compound & symmetry & case & theory & work function [eV] \\
\hline
Ga$_3$MgPt$_3$ (10-11) & R-3 & - & r2SCAN & 4.56 \\
Pt$_4$Si (1 1 2) & P4/nmm & - & r2SCAN & 5.43 \\
Al$_2$Bi$_6$Ca$_5$ (1 2 0) & Pbam & - & r2SCAN+rVV10 & 3.76 \\
As$_3$Cu$_2$Gd$_2$O (1 0 4) & P4/nmm & - & r2SCAN & 4.18 \\
Ca$_2$GeRh$_3$ (01-12) & R-3m & - & r2SCAN & 3.50 \\
Fe$_6$Ge$_6$Zr (11-20) & P6/mmm & - & r2SCAN & 4.09 \\
BaSe$_3$Ta (11-20) & P6$_3$/mmc & - & r2SCAN & 3.91 \\
Nd2Co3Al9 & Cmcm & (100) surface, no spin & r2SCAN & 3.72 \\
GaPSc$_2$ (0 1 0) & Cmcm & - & r2SCAN & 3.94 \\
Rh5Pt2 & I4/mmm & (107) surface & r2SCAN & 5.31 \\
As$_3$Ca$_2$Pd$_6$ (10-10) & P-62m & - & r2SCAN & 3.86 \\
GaMg$_2$Pd$_2$ (3 1 1) & C2/c & - & r2SCAN & 4.04 \\
InMg$_4$Ni (0 0 1) & Immm & NM calculation & r2SCAN & 4.13 \\
Hf$_4$NO (1 0 -1) & P2$_1$/c & - & r2SCAN & 3.80 \\
Pd5AlSb & P4/mmm & (112) surface & r2SCAN & 4.77 \\
In$_3$Mg$_4$ (1 1 0) & Immm & - & r2SCAN & 3.78 \\